First-principles data

gas-phase ion-pair formation e⁻ + 1-C4H8 → CH3CHCHCH2⁺ + H⁻ + e⁻, parent molecule: 1-butene by r2SCAN-D4//ωB97X-D3(BJ) (remark: not checked against measurements) -> thermochemical threshold energy at 0 K 10.09 eV
Zn-Hf co-doped wurtzite AlN with 25% Zn and 25% Hf on the cation sites, no applied stress, one SQS realization with cell contents Al24Zn12Hf12N48 by LDA (remark: the same calculation in r2SCAN+rVV10 missed its lab check) -> electromechanical coupling kt² 24.5 %
gaseous ReH4⁻, quintet, anion of: rhenium tetrahydride by ωB97X-D3(BJ) -> zero-point energy 0.548 eV, lowest harmonic wavenumber 327 cm-1, highest harmonic wavenumber 1830 cm-1
ceria (CeO2), tungsten on the cerium site by r2SCAN with HSE06 band edges + a polaron self-interaction correction -> zero phonon line (hole capture at charge +1) 3.15 eV, relaxation energy (hole capture at charge +1) 0.49 eV, mean phonon energy (hole capture at charge +1) 63 meV, lower bound on the Huang Rhys factor (hole capture at charge +1) 7.7, classical barrier to nonradiative capture (hole capture at charge +1) 3.59 eV, emission width at 300 K (hole capture at charge +1) 0.45 eV
amorphous Al2O3 on amorphous InGaZn4O7, Al atom (bonded to 4 O at 1.79 to 2.08 Å and 1 H at 1.79 Å; bonded to the added H; 0.3 Å into the amorphous InGaZn4O7 from the interface) at an O vacancy with added 2 H (charge +2; 1.2 Å into the amorphous Al2O3 from the interface) in a stack by HSE06 (remark: one small model of the interface; includes a wider rearrangement of the stack) -> intrinsic-atomic-orbital (IAO) charge of Al (ground state) 1.16 e
Pb2ZrTiO6 (R3m), Si on Zr's site by r²SCAN -> distance from the Si atom to its nearest neighbour, O (charge +2) 1.63 Å, displacement of the Si atom from the lattice site (charge +2) 0.68 Å, distance from the Si atom to its nearest neighbour, O (charge 0) 1.64 Å, displacement of the Si atom from the lattice site (charge 0) 0.55 Å
Si–O bond cleavage in Si(OH)3-OSiF3 (a cluster model of SiO2) by HF in aqueous solution, associative pathway, 3 additional explicit waters, etchant concentration 1 mol/L by LC-ωPBE-D3(BJ)/SMD//B3LYP-D4 (remark: this method missed its lab check) -> Gibbs energy of the reactant complex relative to the separated reactants (25 °C) 19.5 kJ/mol, Gibbs energy of the first transition state relative to the separated reactants (Si-F forms and 2 H transfers, 25 °C) 42.9 kJ/mol, Gibbs energy of the intermediate relative to the separated reactants (adduct, 25 °C) 21.6 kJ/mol, Gibbs energy of the second transition state relative to the separated reactants (Si-O breaks and H transfer, 25 °C) 47.1 kJ/mol, Gibbs energy of the product complex relative to the separated reactants (25 °C) 8.6 kJ/mol
gaseous SFBr, name: bromofluorosulfur by CCSD(T)//ωB97X-D3(BJ) (remark: not checked against measurements) -> vertical ionization energy 9.65 eV, vertical electron affinity 0.23 eV, adiabatic electron affinity 1.89 eV, anion vertical detachment energy 3.60 eV
polar orthorhombic (Pca21) Hf0.5Zr0.5O2 with Ti on 9.38% of the cation sites, stress-free, one quasi-random Zr15Hf14Ti3O64 cell, single domain, axis 1 the long one and 3 along the polarization as counted from fluorite by r²SCAN (remark: not checked against measurements) -> piezoelectric constant d33 -2.6 pm/V, piezoelectric constant d31 -11.3 pm/V, piezoelectric constant d32 -2.3 pm/V, piezoelectric constant d15 -9.0 pm/V, piezoelectric constant d24 7.2 pm/V, piezoelectric constant d33,f of a clamped film (along c) -5.28 pm/V
amorphous Si3N4 with 4.3 NH2 and 4.3 NH per nm², MoO2Cl2 adsorbed on a full inhibitor layer of butylamine (bound by BuNH2 → C4H11N*; 1.7 per nm²), less one molecule per cell,, 1.16 nm² cell by transition-state theory on rev-vdW-DF2//r2SCAN+rVV10 (remark: not checked against measurements; one patch of a glass that a learned potential made; the slab has a lower form; with estimated vibrations) -> Arrhenius activation energy of molecular desorption (400 °C) 1.34 eV, log10 of the rate constant of molecular desorption in s⁻¹ (250 °C) 4.4, log10 of the rate constant of molecular desorption in s⁻¹ (400 °C) 7.3, log10 of the rate constant of molecular desorption in s⁻¹ (550 °C) 9.1
reaction MoH2Cp2(g) + 10 O2(g) → Mo(s) + 10 CO2(g) + 6 H2(g) by CCSD(T) with measured sublimation enthalpies -> reaction enthalpy at 298 K -43.82 eV
gaseous TaCl5(C2H4), name: pentachloro(ethylene)tantalum by ωB97M-V//ωB97X-D3(BJ) -> Ta 5d share of the extra electron's orbital in the relaxed anion 55 %, Cl 3p share of the extra electron's orbital in the relaxed anion 23 %, C 2p share of the extra electron's orbital in the relaxed anion 16 %, share of the extra electron's orbital in the relaxed anion that lies outside the free atoms' occupied shells 5 %, root-mean-square radius of the extra electron's orbital in the relaxed anion 1.9 Å
vacuum-separated ZrO2 (001) slab containing 2 cation planes and constructed from the non-centrosymmetric orthorhombic structure (space group Pca2_1), bulk polarization along c, 1×2 supercell, transfer of 1 O²⁻ per 53 Å² cell to the positive termination from the negative one, polarity assigned as cleaved by PBEsol on r2SCAN+rVV10 geometries (remark: not checked against measurements; the film left that phase as it relaxed, and what it became depends on the search) -> excess energy per surface area (mean of both faces, relative to the crystal) 1.279 J/m², energy relative to the bulk monoclinic (P21/c) phase 1117.8 meV per cation, vacuum level at the polarization's positive face minus that at its negative face 0.27 eV
adsorbed CH3CCH on ε-TaN(10-11) (N termination) by detailed balance with unit sticking on RPBE//rev-vdW-DF2 (remark: the same calculation in rev-vdW-DF2 missed its lab check on binding energies) -> log10 of the desorption rate constant in s⁻¹ (200 °C) -7.9, log10 of the desorption rate constant in s⁻¹ (300 °C) -3.4, log10 of the desorption rate constant in s⁻¹ (400 °C) -0.3
(0001) graphite surface, one impact of a neutral 56 eV Ar atom, incident along the normal, aimed at a point 0.1 Å from the highest C atom, on a line that passes 0.10 Å from C at the top and 1.36 Å from C at the top, slab at 0 K, depths below the host's highest atom, negative above it by r2SCAN molecular dynamics (remark: the total energy wasn't well conserved; one trajectory, not a mean) -> kinetic energy of the slab (at 31.7 fs) 19.17 eV, kinetic energy of the slab (at 70 fs) 13.50 eV, kinetic energy of the slab (at 90.1 fs) 12.07 eV, kinetic energy of the slab (at 104.1 fs) 10.88 eV, kinetic energy of the slab (at 117.2 fs) 14.03 eV, kinetic energy of the slab (at 130.4 fs) 14.03 eV
the reaction CH2C(O)CHCHCHCH* + O* → CHCHCHCHC(CH)O* + OH* on Ir(211) by RPBE//rev-vdW-DF2 (remark: a much lower path may exist) -> activation barrier from the separately adsorbed reactants 2.02 eV